Calculated properties

formula, space group, functional, result
Hf3C2, Fddd, r²SCAN, occupation n_5d per Hf atom 2.9; occupation n_2p per C atom 3.3; DOS-weighted average of E − EF over occupied C 2p states -3.38 eV
alpha-PdCl2, -, r2SCAN+rVV10, occupation n_4d per Pd atom 8.8; normalized first moment of the occupied Pd 4d projected density of states about the VBM -1.96 eV; occupation n_3p per Cl atom 5.3; normalized first moment of the occupied Cl 3p projected density of states about the VBM -3.40 eV
Na3In3IrO8, R-3m, r²SCAN, occupation n_2p per O atom 5.0; normalized first moment of the occupied O 2p projected density of states about the VBM -3.49 eV
HfRu4Sn3, I4/mmm, r²SCAN, occupation n_5p per Sn atom 2.5; DOS-weighted average of E − EF over occupied Sn 5p states -4.86 eV
LaIr2Si, I4_1/amd, r²SCAN, occupation n_3p per Si atom 2.7; DOS-weighted average of E − EF over occupied Si 3p states -4.25 eV
FrPtAtO6, P312, r²SCAN, occupation n_5d per Pt atom 7.4; normalized first moment of the occupied Pt 5d projected density of states about the VBM -3.94 eV; occupation n_6p per At atom 1.7; normalized first moment of the occupied At 6p projected density of states about the VBM -5.85 eV; occupation n_2p per O atom 4.8; normalized first moment of the occupied O 2p projected density of states about the VBM -2.85 eV
distorted inverse spinel LiCuVO4, -, r2SCAN+U, occupation n_3d per Cu atom 9.2; normalized first moment of the occupied Cu 3d projected density of states about the VBM -3.46 eV; occupation n_3d per V atom 2.9; normalized first moment of the occupied V 3d projected density of states about the VBM -3.62 eV; occupation n_2p per O atom 4.9; normalized first moment of the occupied O 2p projected density of states about the VBM -2.89 eV
GaOF, Pmmn, r2SCAN+rVV10, occupation n_2p per F atom 5.5; normalized first moment of the occupied F 2p projected density of states about the VBM -3.62 eV